Calculated properties

[r²SCAN+rVV10] In2O3 (bixbyite), (111) surface, no adsorbates, top In atom (originally bonded to 5 O) carrying 3 Cl and 2 CH3CN (the surface has 3 H on its O atoms), 1.78 nm² cell (remark: a state may be metastable): Bader charge of the In atom = 1.87 e, overall QTAIM (Bader) charge of the ligands = -1.79 e, distance the In atom is displaced outwards = 2.66 Å, shortest indium–surface bond length = 2.16 Å, no. of In-surface bonds left = 1